Mg₃O₄Zn (Pm3̄m), substitutional In impurity at the Zn site, substituted fraction x = 1/4 by PET-OMat-S (machine-learned potential) -> substitution energy 2.2 eV
Al₃As₄Ga₂Sb (Cm), substitutional Cd impurity at the Ga site (site 1 of 2), substituted fraction x = 1/6 by LAK (remark: doubtful: it includes the strain energy of another functional's geometry) -> substitution energy 1.0 eV
Ga₄O₈Sn (C2/m), substitutional Pb impurity at the Ga site (4-fold site), substituted fraction x = 1/8 by PBEsol -> substitution energy 4.0 eV
K3BaSe2Cl (P4/mmm), Te substituting for Cl, 1 in 4 by PET-MAD-S 1.6 (machine-learned potential) -> substitution energy 2.5 eV
AuCu3-type LaSn₃, substitutional As impurity at the Sn site, substituted fraction x = 1/24 by PET-OMat-S (machine-learned potential) -> substitution energy 0.0 eV
AlSiSr (P6̄m2), substitutional In impurity at the Al site, substituted fraction x = 1/8 by SevenNet-l3i5 (machine-learned potential) -> substitution energy 0.4 eV
NbPdSe₆Ta (Cm), substitutional As impurity at the Se site (site 1 of 6), substituted fraction x = 1/30 by SevenNet-0 (machine-learned potential) (remark: doubtful: it includes the strain energy of another functional's geometry) -> substitution energy 1.0 eV
CNZr₂ (R3̄m), substitutional Hf impurity at the Zr site, substituted fraction x = 1/14 by r2SCAN -> substitution energy -0.1 eV
GaSe, substitutional Ge impurity at the Ga site in a sheet, substituted fraction x = 1/18 by MACE-MPA-0 (machine-learned potential) -> substitution energy 1.1 eV
CuPt-ordered AlAs₂Ga, substitutional Ge impurity at the As site (next to 1 Al and 3 Ga), substituted fraction x = 1/14 by r2SCAN (remark: doubtful: it includes the strain energy of another functional's geometry) -> substitution energy 1.8 eV
SSeW (P6̄m2), substitutional Te impurity at the S site, substituted fraction x = 1/8 by PBE+D3(BJ) -> substitution energy 1.3 eV
Co2SiO4 (I41/amd), Ga substituting for Si, 1 in 4 by PBE -> substitution energy 2.7 eV
CdSeTeZn (P1), substitutional Ga impurity at the Zn site (next to 1 Se and 3 Te), substituted fraction x = 1/6 by r2SCAN -> substitution energy 1.1 eV
AgAl₄ (P6̄m2), substitutional Sn impurity at the Al site (site 3 of 5), substituted fraction x = 1/32 by PBEsol -> substitution energy 0.6 eV
K₂Se (I4/mmm), substitutional P impurity at the Se site, +1.5% biaxial strain in the (001) plane, 1/8 doping by MACE-MPA-0 (machine-learned potential) (remark: doubtful) -> substitution energy 2.8 eV
Mg₄P₂Se (P4/mmm), substitutional Ag impurity at the Mg site (next to 2 P and 2 Se), substituted fraction x = 1/16 by PBE -> substitution energy 1.4 eV